Simulation summary

r2SCAN gives HfO4W (Pc, #7) (shear strain of +6.75% between the [001] and [010] directions) a strain energy of 18.68 meV atom⁻¹ and a tangential stress of 7.978 GPa.
PET-OMat-S (machine-learned potential) predicts that D022 tantalum trialuminide (-2% uniaxial strain parallel to [110]) has a strain energy of 5.663 meV atom⁻¹ and a uniaxial stress (tension positive) of -5.809 GPa.
MACE-MPA-0 (machine-learned potential) gives titanium dioxide-II (+0.5% uniaxial strain parallel to [001]) a strain energy of 0.206 meV atom⁻¹ and a uniaxial stress (tension positive) of 1.223 GPa.
SevenNet-l3i5 (machine-learned potential) gives Na3TaNb2O9 (P-3m1) (+1% biaxial strain in the (0001) plane) a strain energy of 2.126 meV atom⁻¹ and an average in-plane stress (tensile positive) of 2.656 GPa.
PBEsol predicts that ordered Ta0.25Nb0.75P (C2, #5) (biaxially strained by -1.5% in the (001) plane) has a strain energy of 10.60 meV atom⁻¹ and an average in-plane stress (tensile positive) of -7.566 GPa.
GFN1-xTB (tight binding) predicts that Mo2S5Se3W2 (P3m1, #156) (+3.6% biaxial strain parallel to (0001), zero out-of-plane strain) (remark: doubtful: it relaxed to a cell whose proportions differ from the given one's by over 8%) has a strain energy of 27.69 meV atom⁻¹ and an average in-plane stress (tensile positive) of 6.401 GPa.
PBE+D3(BJ) predicts that LiNaO (P4/nmm) (-2.4% biaxial strain in the (001) plane) has a strain energy of 4.951 meV atom⁻¹ and an average in-plane stress (tensile positive) of -3.500 GPa.
MACE-MPA-0 (machine-learned potential) predicts that NaBiS2 (R-3m) (+2.25% biaxial strain in the (0001) plane) has a strain energy of 6.773 meV atom⁻¹ and an average in-plane stress (tensile positive) of 1.912 GPa.
MEAM (force field) gives Cu2Pd5 (C2/m, #12) (shear strain of +1.8% between the [100] and [010] directions) a strain energy of 1.139 meV atom⁻¹ and a tangential stress of 1.485 GPa.
MEAM (force field) gives Al2Ni3Ti3 (Pm, #6) (-1% uniaxial strain parallel to [001]) a strain energy of 0.836 meV atom⁻¹ and a uniaxial stress (tension positive) of -1.976 GPa.
PET-OMat-S (machine-learned potential) gives ZrTi2CrC4 (C2/m) (+1% biaxial strain in the (001) plane, other dimensions held) a strain energy of 3.534 meV atom⁻¹ and an average in-plane stress (tensile positive) of 5.289 GPa.
GFN1-xTB (tight binding) predicts that SnSi3Ge4 (P-43m) (+2% biaxial strain in the (001) plane) has a strain energy of 5.958 meV atom⁻¹ and an average in-plane stress (tensile positive) of 1.946 GPa.